DFT results

With DFT-r2SCAN, we obtain for CuAgP2N4 in P2221 (superlattice with a 2 + 2 repeat) (remark: doubtful) a hole mass (harmonic mean over directions) of 3.454 m_e. With HSEsol, we obtain for SrCaAg2AsP in P3m1 (1 + 1 superlattice) a hole mass (harmonic mean over directions) of 0.096 m_e. Calculations on PtGeTe in P213 with DFT-PBEsol (remark: doubtful: the gap is so narrow that the bands may be inverted) yield a hole mass (harmonic mean over directions) of 0.190 m_e. Calculations on wurtzite GaP in P63mc with HSE03 yield a hole mass (harmonic mean over directions) of 0.281 m_e. In the lab, GaP (sphalerite, F-43m) shows a hole mass of 0.67 m_e. Calculations on ordered Li0.5Na0.5TaSe3 in Amm2 with DFT-r2SCAN yield a hole mass (harmonic mean over directions) of 0.858 m_e. With DFT-r2SCAN, we obtain for SrCaO2 in R-3m (2 + 2 superlattice) a hole mass (harmonic mean over directions) of 1.043 m_e, a shear modulus (Hill average) of 68.24 GPa, a Young's modulus (Hill average) of 167.8 GPa, a Poisson's ratio (Hill average) of 0.230, a longitudinal speed of sound in a polycrystal of 6.751 km/s and a transverse speed of sound in a polycrystal of 4.000 km/s. Calculations on ordered BaZr0.5Ti0.5O3 in P4/mmm (superlattice with a 1 + 1 repeat) with DFT-PBEsol (remark: doubtful) yield a hole mass (harmonic mean over directions) of 1.245 m_e. With r²SCAN+D3(BJ), we obtain for LuScH2Br4 in P-6m2 (1 + 1 superlattice) a hole mass (harmonic mean over directions) of 1.558 m_e. With mBJ, we obtain for InBiV2O8 in I-4 (superlattice with a 1 + 1 repeat) a hole mass (harmonic mean over directions) of 2.950 m_e and a median energy of the optical transitions of 6.403 eV. Calculations on ordered Ba0.5Sr0.5MgPH in P3m1 (superlattice with a 1 + 1 repeat) with WC yield a hole mass (harmonic mean over directions) of 0.547 m_e. Calculations on MgAlGaSe4 in P222 (3 + 3 superlattice) with DFT-r2SCAN (remark: doubtful) yield a hole mass (harmonic mean over directions) of 0.958 m_e. Calculations on B2AsP in P-4m2 (2 + 2 superlattice) with DFT-r2SCAN yield a hole mass (harmonic mean over directions) of 0.248 m_e and a median energy of the optical transitions of 6.205 eV.